{"formula": "cubic Ca6GeO2Si", "sg": "Fm-3m", "xc": "DFT-LDA", "Debye temperature from elastic constants [K]": 520.0}
{"formula": "Sr2AgO2I", "sg": "R-3m", "xc": "DFT (PBEsol)", "Debye temperature from elastic constants [K]": 220.0}
{"formula": "In2Al3As5", "sg": "I-4m2", "xc": "DFT (PBEsol)", "Debye temperature from elastic constants [K]": 307.6}
{"formula": "orthorhombic C4MoNbTa2", "sg": "Pmmm", "xc": "DFT (PBEsol)", "Debye temperature from elastic constants [K]": 656.2}
{"formula": "rhombohedral AlGaLaPd", "sg": "R3m", "xc": "DFT (PBEsol)", "Debye temperature from elastic constants [K]": 296.2}
{"formula": "orthorhombic AlGa5N6", "sg": "C222", "xc": "PET-OMat-S (machine-learned potential)", "Debye temperature from elastic constants [K]": 651.5}
{"formula": "tetragonal AlCuGaNi", "sg": "P4mm", "xc": "HSE06 hybrid DFT", "Debye temperature from elastic constants [K]": 385.7}
{"formula": "rhombohedral Al5AsN2P2", "sg": "R3m", "xc": "DFT (PBEsol)", "Debye temperature from elastic constants [K]": 500.0}
{"formula": "rhombohedral B2Nb", "sg": "R-3m", "expt.": "B2Nb (P6/mmm): Debye temperature 701 K", "xc": "DFT (PBEsol)", "Debye temperature from elastic constants [K]": 731.1}
{"formula": "tetragonal ordered ZnS0.2Te0.8", "sg": "I-4m2", "xc": "DFT (PBEsol)", "Debye temperature from elastic constants [K]": 239.5}
{"formula": "trigonal Mg6S5Se", "sg": "P-3m1", "xc": "DFT (PBEsol)", "Debye temperature from elastic constants [K]": 529.3}
{"formula": "orthorhombic ordered Mg0.5Cd0.5O", "sg": "Pmmn", "xc": "MACE-MPA-0 (machine-learned potential)", "Debye temperature from elastic constants [K]": 472.8}
{"formula": "Ba2Se2S", "sg": "P-1", "xc": "PET-OMat-S (machine-learned potential)", "Debye temperature from elastic constants [K]": 194.8}
{"formula": "tetragonal Li2MgO2Se2Sr2", "sg": "I4/mmm", "xc": "DFT (PBEsol)", "Debye temperature from elastic constants [K]": 419.6}
{"formula": "orthorhombic CuLuS3Sr", "sg": "Cmcm", "xc": "r2SCAN meta-GGA", "Debye temperature from elastic constants [K]": 249.1}
{"formula": "triclinic CuK4P2S8", "sg": "P-1", "xc": "DFT (PBEsol)", "Debye temperature from elastic constants [K]": 203.1}
{"formula": "trigonal O2Sc2Se", "sg": "P-3m1", "xc": "r2SCAN meta-GGA", "Debye temperature from elastic constants [K]": 553.0}
{"formula": "triclinic Rb2Se3Si", "sg": "P-1", "xc": "MACE-MPA-0 (machine-learned potential)", "remark": "doubtful", "Debye temperature from elastic constants [K]": 124.7}
{"formula": "tetragonal C5PbSi4", "sg": "I-4", "xc": "DFT (PBEsol)", "Debye temperature from elastic constants [K]": 766.5}
{"formula": "tetragonal Ag2CuTaTe4", "sg": "P-42m", "xc": "vdW-DF2", "Debye temperature from elastic constants [K]": 126.3}
{"formula": "orthorhombic AsCdGeP", "sg": "I2_12_12_1", "xc": "r2SCAN meta-GGA", "Debye temperature from elastic constants [K]": 302.0}
{"formula": "monoclinic O8ScTa2Y", "sg": "P2", "xc": "DFT (PBEsol)", "Debye temperature from elastic constants [K]": 378.8}
{"formula": "trigonal HfO6SbSc", "sg": "P312", "xc": "DFT (PBEsol)", "Debye temperature from elastic constants [K]": 505.1}
{"formula": "ferroselite (FeSe2)", "case": "at 2 GPa", "expt.": "FeSe2 (Pnnm) at ambient pressure: Debye temperature 366 K (calorimetric, near 0 K, from T^3 law)", "xc": "r2SCAN meta-GGA", "Debye temperature from elastic constants [K]": 493.6}